Calculated properties

We ran r²SCAN on Mo5Sn (space group Cmmm) and found that its volume is 16.4 Å³/atom.
We ran r2SCAN+rVV10 on a Cd dopant on an In site in Tl3In2I5 (space group C2/m) (1/6 substitution) and found that its net spin moment of the cell is 1 μB and its largest spin moment on one atom is 0.452 μB.
We ran GGA-PBEsol on a Se dopant on a Br site in Cs4Cl3Br (space group Pm-3m) (1/4 substitution) and found that its substitution energy is 3.16 eV.
We ran BEEF-vdW on an Ag dopant on a Cu site in SrPt2CuGa (space group I-4m2) (1/5 substitution) and found that its density of states within about 0.4 eV of the Fermi level is 0.412 states/eV per atom.
We ran r2SCAN+SOC on AgSn4Sb5 (space group I4/mmm) (remark: doubtful: it includes the strain energy of another functional's geometry) and found that its formation energy is 0.08 eV/atom.
When LaIrPtSi2 (space group P4/nmm) is calculated with WC, the density of states within about 0.2 eV of the Fermi level is 0.349 states/eV per atom.
We ran DFT-LDA on CoAg2Al2 (space group Fmmm) and found that its theoretical band gap is 0.00 eV.
When an I dopant on a Br site (site 1 of 2) in Sc4BBr3Cl2 (space group P-1) (1/9 substitution) is calculated with r²SCAN, the density of states within about 0.4 eV of the Fermi level is 0.379 states/eV per atom.
We ran DFT-LDA on a neutral As vacancy defect (site 4 of 4) in InGa4NAs4 (space group Cm) (calculated in a cell of 30 atoms) (remark: doubtful) and found that its net spin moment of the cell is 0.000 μB and its largest spin moment on one atom is 0.000 μB.
When Pd4Ag (space group R-3m) is calculated with r²SCAN, the lattice constant a is 2.778 Å and the lattice constant c is 34.38 Å.
When ZrNbRu2 (space group Fm-3m) is calculated with r²SCAN, the lattice constant a is 6.413 Å, the density is 9.729 g/cm³, the mean distance to the nearest neighbour is 2.777 Å and the shortest distance between two atoms is 2.777 Å.
We ran GGA-PBEsol on a neutral N vacancy (site 2 of 2) in Hf8C3N3S2 (space group P-3m1) (48-atom cell) and found that its density of states within about 0.4 eV of the Fermi level is 0.308 states/eV per atom.
When BaCoNiP2 (space group I-4m2) is calculated with PBEsol+DMFT, the largest lasting moment of a d shell in the paramagnet is 0.266 μB, the largest instantaneous moment of a d shell is 1.421 μB and the mass enhancement of the quasiparticles is 1.292.
When Al substituting for Ga (site 1 of 2) in ScInGaN3 (space group C2/m) (1 in 4) is calculated with WC (remark: doubtful: it includes the strain energy of another functional's geometry), the substitution energy is -2.11 eV.
We ran r²SCAN on a neutral Rb vacancy defect in RbAgI2 (space group I-4m2) (calculated in a cell of 36 atoms) and found that its theoretical widest gap near the Fermi level is 2.821 eV and its theoretical gap between filled and empty levels is 0.000 eV.
When MgCd2HgTe4 (space group P3m1) is calculated with GGA-PBEsol, the elastic Debye temperature is 153.4 K.
When the (100) facet of copper(II) carbodiimide (CuCN2) (space group Cmcm) (film 7.4 angstroms in thickness) is calculated with SevenNet-l3i5 (machine-learned potential), the surface energy is 0.76 J/m2.
We ran DFT-LDA on a neutral Ni vacancy defect (site 2 of 3) in Ni3Sb (space group I4/mmm) (calculated in a cell of 32 atoms) and found that its density of states within about 0.4 eV of the Fermi level is 0.844 states/eV per atom.
When Sb substituting for S (site 1 of 4) in Ga5Al3Se4S4 (space group P3m1) (1 in 12) is calculated with r2SCAN+D3(BJ), the theoretical widest gap near the Fermi level is 0.587 eV and the theoretical gap between filled and empty levels is 0.000 eV.
When a TaIrAl(10-10) slab (space group P-62m) (film 12.8 angstroms in thickness) is calculated with GGA-PBEsol, the work function is 4.61 eV.
We ran GGA-PBEsol on Ni3Te2Se4 (space group C2/m) and found that its lowest optical phonon at the zone centre (negative if imaginary) is 71.87 cm⁻¹.
When an Au dopant on a Pd site (11-fold site) in Pd2Ge (space group P31m) (1/18 substitution) is calculated with r²SCAN, the density of states within about 0.4 eV of the Fermi level is 0.192 states/eV per atom.
We ran vdW-DF-cx on the (100) surface of CaPtCuGa2 (space group I-4m2) (8.2 Å film) and found that its density of states within about 0.2 eV of the Fermi level is 0.411 states/eV per atom.
We ran GGA-PBEsol on the (10-10) surface of Ti2Al (space group P63/mmc) (11.7 Å film) and found that its density of states within about 0.2 eV of the Fermi level is 1.565 states/eV per atom.